DFT results

Task: estimate the PBEsol result for KSc2BiO6 in R3 (at 8 GPa) (remark: without LO-TO splitting).
Answer: highest zone-center phonon 714 cm-1

Task: estimate the r2SCAN result for tetragonal ordered ZnS₀.₂Se₀.₈ in I-4, No. 82 (remark: without LO-TO splitting).
Answer: highest zone-center phonon 298 cm-1

Q: What does PET-OMat-S+D3(BJ) (machine-learned potential) give for trigonal AlGa₃PAs₃ in P3m1, No. 156 (remark: without LO-TO splitting)?
A: The highest zone-center phonon is 377 cm-1.

Task: estimate the PBEsol result for B2PSb in R3m (remark: without LO-TO splitting).
Answer: highest zone-center phonon 767 cm-1

Q: What does PET-OMAD-S (machine-learned potential) give for Au2In2Sb in P-3m1 (-3% uniaxial strain along [11-20]) (remark: without LO-TO splitting)?
A: The highest zone-center phonon is 144 cm-1.

Task: estimate the PBEsol result for tetragonal Mn₂CoFe₃ in P4/mmm, No. 123 (remark: doubtful; without LO-TO splitting).
Answer: highest zone-center phonon 280 cm-1

Task: estimate the PET-MAD-S 1.6 (machine-learned potential) result for Ra2HgSeO6 in Fm-3m (remark: without LO-TO splitting).
Answer: highest zone-center phonon 557 cm-1

Q: What does PET-OMat-S (machine-learned potential) give for rhombohedral Ga₂InBP₄ in R3m, No. 160 (biaxially strained by +0.5% in the (0001) plane) (remark: without LO-TO splitting)?
A: The highest zone-center phonon is 707 cm-1.

Task: estimate the PET-OMAD-S (machine-learned potential) result for rhombohedral Ga₃In₂As₄Sb in R3m, No. 160 (remark: without LO-TO splitting).
Answer: highest zone-center phonon 249 cm-1

Q: What does r2SCAN give for rhombohedral Al₄Pt in R-3m, No. 166 (same cell size and shape as NiAl₄) (remark: without LO-TO splitting)?
A: The highest zone-center phonon is 410 cm-1.

Task: estimate the PET-MAD-S 1.6 (machine-learned potential) result for orthorhombic Hg₂Cd₃S₄Te in Imm2, No. 44 (biaxially strained by +3% in the (100) plane) (remark: without LO-TO splitting).
Answer: highest zone-center phonon 258 cm-1

Q: What does HSE06 give for CaCuPtSi2 in I-4m2 (+2.4% biaxial strain in the (001) plane) (remark: without LO-TO splitting)?
A: The highest zone-center phonon is 386 cm-1.